Calculations on the reaction Al(hfac)(CH3)2* → Al(CH3)2* + hfac* on Al/Cu-terminated θ-CuAl2(101) (hfac: hexafluoroacetylacetonate) with harmonic transition-state theory on r2SCAN+rVV10//rev-vdW-DF2 (remark: the same calculation in rev-vdW-DF2 missed its lab check on barriers; the surface itself rearranges; no saddle, and the path may rise further) yield a log10 of the reverse rate constant in s⁻¹ at 300 °C, per site at unit coverages of 11.0.

Calculations on the reaction NiCl2* → NiCl* + Cl* on Ni/Si-terminated NiSi(111) precovered with 5.2 CH3 per nm² (1.16 nm² cell) with harmonic transition-state theory on rev-vdW-DF2 (remark: this method missed its lab check on clean surfaces' barriers; the barrier may be too high, as the path starts above the reactants' lowest state; the layer rearranges into a higher form than its reference, and a lower one may exist) yield a log10 of the reverse rate constant in s⁻¹ at 300 °C, per site at unit coverages of 5.2 and a log₁₀ of the reaction probability per gas-surface collision at 300 °C, without blocking by the layer of 0.0.

With harmonic transition-state theory on rev-vdW-DF2, we obtain for the reaction H2* + Cl* → HCl* + H* on Al-terminated RuAl(100) precovered with 5.6 Cl per nm² (1.07 nm² cell) (remark: this method missed its lab check on clean surfaces' barriers; an adsorbed state may be short-lived; the search may have missed a lower arrangement of the layer) a log10 of the reverse rate constant in s⁻¹ at 300 °C, per site at unit coverages of 7.9.

Calculations on the reaction N2O* → NO* + N* on Mo(110) precovered with 2.9 (CH3)3CN per nm² (1.75 nm² cell) with harmonic transition-state theory on r2SCAN+rVV10//rev-vdW-DF2 (remark: the same calculation in rev-vdW-DF2 missed its lab check on clean surfaces' barriers) yield a log10 of the reverse rate constant in s⁻¹ at 300 °C, per site at unit coverages of -11.9 and a log₁₀ of the reaction probability per gas-surface collision at 300 °C, without blocking by the layer of 0.0.

Calculations on the reaction Hf(N(CH3)2)3(Cp)* → Hf(cyclo[CCHCHCHCH])(N(CH3)2)3* + H* on Hf/N-terminated HfN(100) with harmonic transition-state theory on r2SCAN+rVV10//rev-vdW-DF2 (remark: the same calculation in rev-vdW-DF2 missed its lab check on barriers; an adsorbate's ring lies on the surface, and has nearly left its metal) yield a log10 of the reverse rate constant in s⁻¹ at 300 °C, per site at unit coverages of -7.7.

Calculations on the reaction Al(CH3CH(CH2)CH3)3* + ZrCpCl3* → Al(CH3CH(CH2)CH3)3Cl* + ZrCpCl2* on Al-terminated D023-ZrAl3(110) with harmonic transition-state theory on r2SCAN+rVV10//rev-vdW-DF2 (remark: the same calculation in rev-vdW-DF2 missed its lab check on barriers; only an estimate, as no saddle converged; a reactant or product has no intact minimum) yield a log10 of the reverse rate constant in s⁻¹ at 300 °C, per site at unit coverages of 4.7.

Calculations on the dissociation of SiH2I2* into SiHI2* and H* on the Si-terminated Mo3Si(110) surface precovered with 8.9 Si atoms/nm² (1.35 nm² cell) with harmonic transition-state theory on r2SCAN+rVV10//rev-vdW-DF2 (remark: the same calculation in rev-vdW-DF2 missed its lab check on clean surfaces' barriers; an adsorbed state may be short-lived; DFT didn't follow the whole path) yield a log10 of the reverse rate constant in s⁻¹ at 300 °C, per site at unit coverages of 2.2.

With harmonic transition-state theory on optB88-vdW//rev-vdW-DF2, we obtain for the decomposition of adsorbed Rh(cyclo[CCHCHCHCH])(1,5-cyclooctadiene) to adsorbed Rh(1,5-cyclooctadiene) and adsorbed cyclo[CCHCHCHCH] on the (100) surface of rhodium (cod: 1,5-cyclooctadiene) (remark: the same calculation in rev-vdW-DF2 missed its lab check on barriers) a log10 of the reverse rate constant in s⁻¹ at 300 °C, per site at unit coverages of 11.5.

Calculations on Ti(CH3)Cl(ads) → TiCl(ads) + CH3(ads) on the Al-terminated (110) surface of Al3Ti at an Al(CH3) precoverage of 5.7 nm⁻² (1.4 nm² cell) with harmonic transition-state theory on optB88-vdW//rev-vdW-DF2 (remark: the same calculation in rev-vdW-DF2 missed its lab check on clean surfaces' barriers; the layer rearranges into a lower form than its reference; the layer has a lower arrangement that the search missed; the saddle has no imaginary mode on a rigid slab; the search may have missed a lower arrangement of the layer) yield a log10 of the reverse rate constant in s⁻¹ at 300 °C, per site at unit coverages of 5.2.

Calculations on the decomposition of surface-bound Si3H8 to surface-bound SiH3SiHSiH3 and H on Si-terminated IrSi(011) (b < a < c) bearing an Si precoverage of 7.6 per nm² (1.57 nm² cell) with harmonic transition-state theory on RPBE//rev-vdW-DF2 yield a log10 of the reverse rate constant in s⁻¹ at 300 °C, per site at unit coverages of 2.2 and a log10 of the reaction probability per incident gas molecule at 300 °C of -9.9.

With harmonic transition-state theory on rev-vdW-DF2, we obtain for the elementary step CH2CHCH* → CH2CCH* + H* on RhAl(110) (Al/Rh termination, Al(CH3) precoverage 5.9 nm⁻²) (1.01 nm² cell) (remark: this method missed its lab check on clean surfaces' barriers; an adsorbed state may be short-lived; the barrier may be far too high, as the path may not begin at the reactant's lowest pose; the layer rearranges into a higher form than its reference, and a lower one may exist; only an estimate, as no saddle converged) a log10 of the reverse rate constant in s⁻¹ at 300 °C, per site at unit coverages of 6.1.

With harmonic transition-state theory on RPBE//rev-vdW-DF2, we obtain for Co(CH2CHCH2)(CO)3* dissociation into Co(CH2CHCH2)(CO)2* and CO* on Co(0001) (remark: it probably has a faster way to split; the saddle is mainly another motion than the bond's breaking) a log10 of the reverse rate constant in s⁻¹ at 300 °C, per site at unit coverages of 5.7 and a log10 of the reaction probability per incident gas molecule at 300 °C of -5.3.

Calculations on Al(CH3)3* → Al(CH3)2* + CH3* on CH2CHCH2-precovered (3.2 nm⁻²) Al/Ni-terminated NiAl(110) (0.94 nm² cell) with harmonic transition-state theory on RPBE//rev-vdW-DF2 (remark: the saddle has no imaginary mode on a rigid slab) yield a log10 of the reverse rate constant in s⁻¹ at 300 °C, per site at unit coverages of 4.4.

With harmonic transition-state theory on r2SCAN+rVV10//rev-vdW-DF2, we obtain for the WSi2(112) surface reaction SiH4* → SiH3* + H* (tetragonal structure, Si-terminated slab, 7.2 at./nm² of preadsorbed Si) (1.24 nm² cell) (remark: the same calculation in rev-vdW-DF2 missed its lab check on clean surfaces' barriers; the surface itself rearranges; an adsorbed state may be short-lived) a log10 of the reverse rate constant in s⁻¹ at 300 °C, per site at unit coverages of -3.2.

With harmonic transition-state theory on RPBE//rev-vdW-DF2, we obtain for the reaction SiH2I2* → SiH2I* + I* on Si-terminated CoSi2(111) precovered with 3.4 (EtCp) per nm² (1.49 nm² cell) (remark: the layer rearranges into a higher form than its reference, and a lower one may exist; the layer has a lower arrangement that the search missed; a lower path may have been missed; no saddle, and the path may rise further) a log10 of the reverse rate constant in s⁻¹ at 300 °C, per site at unit coverages of -11.0.

With harmonic transition-state theory on RPBE//rev-vdW-DF2, we obtain for the reaction HCOOH* → CHOH* + O* on Ru(0001) precovered with 2.9 PF3 per nm² (1.02 nm² cell) (remark: an adsorbed state may be short-lived) a log10 of the reverse rate constant in s⁻¹ at 300 °C, per site at unit coverages of 4.2.

With harmonic transition-state theory on RPBE//rev-vdW-DF2, we obtain for the reaction NiCl2* → NiCl* + Cl* on Ni-terminated δ-Ni2Si(100) (axes b < a < c) precovered with 5.7 Cl per nm² (1.05 nm² cell) (remark: an adsorbed state may be short-lived; the saddle has no imaginary mode on a rigid slab) a log10 of the reverse rate constant in s⁻¹ at 300 °C, per site at unit coverages of 3.8.

Calculations on SiH3Cl* dissociation into SiH2Cl* and H* on Si-terminated NbSi2(10-12) with 5.2 preadsorbed I atoms per nm² (1.53 nm² cell) with harmonic transition-state theory on RPBE//rev-vdW-DF2 (remark: the saddle has no imaginary mode on a rigid slab; the layer rearranges into a higher form than its reference, and a lower one may exist; getting through the layer probably has a higher barrier) yield a log10 of the reverse rate constant in s⁻¹ at 300 °C, per site at unit coverages of 6.7 and a log₁₀ of the reaction probability per gas-surface collision at 300 °C, without blocking by the layer of -8.6.

Calculations on the SiH2I2* → SiHI2* + H* step on Si-terminated t-MoSi2(112) at a N(CH3)2 precoverage of 4.0 nm⁻² (1.24 nm² cell) with harmonic transition-state theory on r2SCAN+rVV10//rev-vdW-DF2 (remark: the same calculation in rev-vdW-DF2 missed its lab check on clean surfaces' barriers; the surface itself rearranges) yield a log10 of the reverse rate constant in s⁻¹ at 300 °C, per site at unit coverages of 2.8.

Calculations on the elementary step SiH2I2* → SiH2I* + I* on CoSi(100) (Co/Si termination) precovered with 1.9 ethylcyclopentadienyl (EtCp) per nm² (1.56 nm² cell) with harmonic transition-state theory on optB88-vdW//rev-vdW-DF2 (remark: the same calculation in rev-vdW-DF2 missed its lab check on clean surfaces' barriers; the barrier may be too low, as DFT didn't follow the whole path) yield a log10 of the reverse rate constant in s⁻¹ at 300 °C, per site at unit coverages of 0.2 and a log₁₀ of the reaction probability per gas-surface collision at 300 °C, without blocking by the layer of 0.0.

With harmonic transition-state theory on RPBE//rev-vdW-DF2, we obtain for the reaction TiCpCl3* + Si* → TiCpCl2* + SiCl* on Si/Ti-terminated Ti5Si3(0001) (remark: the program warned about an electronic state; an adsorbate's ring lies on the surface, and has nearly left its metal) a log10 of the reverse rate constant in s⁻¹ at 300 °C, per site at unit coverages of -8.2.

Calculations on the reaction Zn(C2H5)(acac)* → Zn(C2H5)* + acac* on Pt(111) (acac: acetylacetonate) with harmonic transition-state theory on optB88-vdW//rev-vdW-DF2 (remark: the same calculation in rev-vdW-DF2 missed its lab check on barriers) yield a log10 of the reverse rate constant in s⁻¹ at 300 °C, per site at unit coverages of 13.1 and a log10 of the reaction probability per incident gas molecule at 300 °C of 0.0.

Calculations on the reaction SiH2Cl2* → SiH2Cl* + Cl* on Si-terminated TaSi2(10-12) precovered with 3.9 N(CH3)2 per nm² (1.53 nm² cell) with harmonic transition-state theory on RPBE//rev-vdW-DF2 (remark: the layer rearranges into a higher form than its reference, and a lower one may exist; further bonds break past the saddle) yield a log10 of the reverse rate constant in s⁻¹ at 300 °C, per site at unit coverages of 3.4 and a log₁₀ of the reaction probability per gas-surface collision at 300 °C, without blocking by the layer of -21.3.

With harmonic transition-state theory on optB88-vdW//rev-vdW-DF2, we obtain for the reaction H2* → 2 H* on Al/Co-terminated CoAl(110) precovered with 14.3 Al per nm² (0.91 nm² cell) (remark: the same calculation in rev-vdW-DF2 missed its lab check on clean surfaces' barriers) a log10 of the reverse rate constant in s⁻¹ at 300 °C, per site at unit coverages of -0.8 and a log10 of the reaction probability per incident gas molecule at 300 °C of -7.1.